Within r²SCAN+rVV10, the P21/c monoclinic phase of Hf$_{0.5}$Zr$_{0.5}$O$_2$ with Y dopants on 6.25% of cation sites and W co-dopants on 3.12% (0 GPa, Zr$_{15}$Hf$_{14}$Y$_2$WO$_{64}$ quasirandom supercell, single configuration) is found to have an effective coordination number of Y of 6.7, a mean Y bond length of 2.250 Å, an effective coordination number of Hf of 6.7, a mean Hf bond length of 2.128 Å, an effective coordination number of Zr of 6.7 and a mean Zr bond length of 2.141 Å.